DFT results

compound & space group & system & method & result \\
\hline
RbAgPtF6 & P312 & O substituting for F, 5.56% O & r²SCAN & total magnetization of the cell 1 Bohr magnetons; largest atomic spin magnetic moment 0.468 Bohr magnetons \\
LiPdH & P4/mmm & Oᵢ[0], 48-atom cell & HSE & density of electronic states g(E) within roughly 0.4 eV on either side of the Fermi level 0.116 states/eV per atom \\